[LDA+U] Ni₂Fe₃F₁₀ in C2/m: spin-spiral rotation angle per unit length (generalized Bloch theorem) = 0 ° per nm